First-principles data

Compound; Space group; Case; Theory; Remark; Result
ZnRh2Nb; I4/mmm; (100) slab, 8.1 Å thick; LDA; -; density of states within about 0.2 eV of the Fermi level 0.867 states/eV per atom
gamma-titanium aluminide; P4/mmm; In_Ti, on 1 of 16 sublattice sites; r2SCAN; -; substitution energy 1.06 eV
Zr3Al4O12; R-3; -; HSE06; -; calculated band gap 5.99 eV
ordered CdS0.4Se0.4Te0.2; Cm; Sb_Te, on 1 of 4 sublattice sites; r2SCAN+rVV10; doubtful: it includes the strain energy of another functional's geometry; substitution energy 1.74 eV
TlPd2Se3; P-3m1; Cd_Tl, on 1 of 6 sublattice sites; BEEF-vdW; -; substitution energy 0.41 eV
TaMo2S6; Cm; sheet, 1 layer; HSE06+D3(BJ); -; work function 6.06 eV
HfVMn4; F-43m; neutral V vacancy, 24-atom cell; PBEsol; -; "density of states within about 0.4 eV of the Fermi level 1.415 states/eV per atom; spin polarisation near the Fermi level 7.64 %; net spin moment of the cell 4.657 μB; largest spin moment on one atom 0.374 μB"
CaCuF5; C2/c; O substituting for F (site 1 of 3), 10% O; PBEsol+DMFT; not the ground state; "largest lasting moment of a d shell in the paramagnet 1.330 μB; largest instantaneous moment of a d shell 1.535 μB"
Bi2AuPtBa; P21/m; -; MVS; -; density of states within about 0.2 eV of the Fermi level 0.350 states/eV per atom
AuPd2Se3; P-3m1; Cu_Au, on 1 of 6 sublattice sites; LDA; -; density of states within about 0.4 eV of the Fermi level 0.386 states/eV per atom
TaPd6Te; P4/mmm; Cu substituting for Pd (next to 8 Pd and 4 Ta), 1 in 24; r2SCAN+rVV10; -; density of states within about 0.4 eV of the Fermi level 0.452 states/eV per atom
PtCo4Ir2; C2; -; PBEsol; doubtful: it relaxed to a cell whose proportions differ from the given one's by over 8%; calculated band gap 0.00 eV
Zn2MgSSe2; P3m1; (11-20) slab, 4.0 Å thick; r2SCAN; -; surface energy 0.38 J/m2
Cd3ZnHgSeTe4; Pm; -; AK13; -; hole mass (harmonic mean over directions) 0.308 m_e
LaAg4Zn; F-43m; Sr substituting for La, 1 in 4; PBEsol; -; substitution energy 0.33 eV
Zr8Se3S; Imm2; -; PBEsol; -; energy of formation -0.98 eV/atom
ordered ScSe0.5S0.5; P63/mmc; -; rev-vdW-DF2; -; density of states within about 0.4 eV of the Fermi level 0.410 states/eV per atom
Ti5ZrHfSc; Amm2; -; r2SCAN; -; calculated band gap 0.00 eV
Ga2CoIr; Fm-3m; Pd_Ir, on 1 of 8 sublattice sites; r2SCAN; -; "density of states within about 0.4 eV of the Fermi level 0.358 states/eV per atom; spin polarisation near the Fermi level 16.58 %; largest spin moment on one atom 1.116 μB"
V2CdCl6; C2/m; sheet, 2 layers; rVV10; not the ground state; ionization energy 4.95 eV
Au3Al2; Pnma; (100) surface, 11.9 Å film; PET-OMat-S (machine-learned potential); -; surface energy 1.03 J/m2
Zn3HgCd2S6; P3m1; neutral Li_i, 36-atom simulation cell, with respect to the elemental phases; BEEF-vdW; doubtful: it includes the strain energy of another functional's geometry; defect formation energy 0.02 eV
ordered Sr2NBr0.5I0.5; R-3m; -; B1WC; -; "calculated widest gap near the Fermi level 2.805 eV; calculated gap between filled and empty levels 2.805 eV"
SnAsTe3; R3m; freestanding sheet, 3-layer slab; HSE06; -; work function 5.03 eV